With DFT (PBEsol), we obtain for Ti12C3ON2 (No. 35) (remark: doubtful: the cell and its end members may not have kept one structure) an energy of mixing from Ti6C2N and Ti6O2N in the P42/mnm structure of -14.69 meV/atom.